Crystal  System  Theory  Result
one Bi atom on a free-standing trigonal-prismatic (1H) NbS2 monolayer lacking one S atom in the upper face and the S atom directly beneath it  at the highest point of the minimum-energy path through the sheet  rev-vdW-DF2  atom–sheet distance, measured from the sheet's mid-plane 0.41 Å; Q_B(Bi) -0.28 e; Hirshfeld magnetic moment of Bi 0.00 μ_B; total magnetisation 0 μ_B; d_min(Bi–Nb) 2.67 Å; energy required to deform the sheet 2.65 eV
one K atom on free-standing monolayer h-BN with a four-atom hole (one N and its three neighbours) whose 6 rim atoms each carry one H  at the transition state for passing through  r²SCAN+rVV10  atom–sheet distance, measured from the sheet's mid-plane 1.03 Å; Q_B(K) 0.43 e; Hirshfeld magnetic moment of K 0.46 μ_B; total magnetisation 1 μ_B; d_min(K–H) 2.34 Å; d_min(K–N) 2.82 Å
one S atom on unsupported defective graphene (single C vacancy)  landing-site geometry  r²SCAN+rVV10  distance along the surface normal from the sheet mid-plane 0.94 Å; Bader effective charge of S 0.54 e; magnetic moment in the PAW sphere of S 0.00 μB; minimum guest-to-sheet sulfur–carbon distance r_min 1.74 Å; maximum displacement of the membrane atoms 0.53 Å; total magnetization 0.00 μ_B
single Pd atom on suspended pristine single-layer h-BN, 6% biaxial tension applied  at the highest point of the minimum-energy path through the sheet  r²SCAN+rVV10  atom–sheet distance, measured from the sheet's mid-plane 0.02 Å; Q_B(Pd) 0.08 e; Hirshfeld magnetic moment of Pd 0.00 μ_B; total magnetisation 0 μ_B; d_min(Pd–B) 1.98 Å; d_min(Pd–N) 2.05 Å